First-principles data

According to DFT-PBEsol, the Au-Ag-Co-In compound AuAgCo6In4 (P3m1) has a R(589 nm) of 54.04 %, a real refractive index (589 nm) of 2.364, a 589 nm extinction coefficient of 3.043, a real refractive index (193 nm) of 1.333 and a 193 nm extinction coefficient of 2.164. According to DFT (r2SCAN), Co5PdAl6 (Cmmm) has a total magnetic moment per atom of 0.21 μB per atom.